DFT results

Compound	Symmetry	System	Theory	Remark	Result
Si2SeO3	C2	-	GGA-PBEsol	-	bulk modulus B 28 GPa
Ba2I3Br	P-4m2	-	PET-OMat-S+D3(BJ) (machine-learned potential)	-	bulk modulus B 22 GPa
Y6Co4NiPd	I4/mmm	-	r²SCAN	-	ρ_calc 6.544 g/cm^3; mean nearest-neighbor separation 2.929 Å; unit-cell edge length a 4.826 Å; unit-cell edge length c 20.36 Å; average bond length from Ni to its 8 closest atoms 2.973 Å; average bond length from Pd to its 8 closest atoms 2.973 Å
zinc lead phosphide (ZnPbP2)	I-42d	using the ZnSnP2 cell parameters	PBEsol0	-	calculated electronic band gap 1.29 eV
MoSi	Pm-3m	-	r²SCAN	-	unit-cell edge length a 3.030 Å; ρ_calc 7.406 g/cm^3; mean nearest-neighbor separation 2.624 Å
beryllium calcium oxide (BeCa2O3)	Imm2	-	GGA-PBEsol	doubtful	directionally averaged hole effective mass (harmonic mean) 5.158 m₀
ScMnFe3Co intermetallic	R3m	-	GGA-PBEsol	-	formation enthalpy -0.09 eV/atom
Zr3SiSe	Cmcm	+0.8% isotropic strain within the (001) plane	r²SCAN	-	D(E) averaged from about 0.2 eV below to about 0.2 eV above EF 0.487 states/eV per atom; elastic strain energy 1.335 meV/atom; mean in-plane stress σ∥ (positive = tensile) 1.223 GPa
Nb8NiRu3 intermetallic	C2/m	-	r²SCAN	-	formation enthalpy -0.14 eV/atom
CuSeO3	P-1	using the AgSeO3 cell parameters	rVV10	without LO-TO splitting	highest-frequency Γ mode without LO–TO splitting 695 1/cm
BeZnGe2P2As2	P1	-	TPSS	-	directionally averaged hole effective mass (harmonic mean) 0.201 m₀
VAg intermetallic	Pmma	-	HSE	-	D(E) averaged from about 0.2 eV below to about 0.2 eV above EF 0.648 states/eV per atom; ⟨vF⟩ 3.507 10⁵ m/s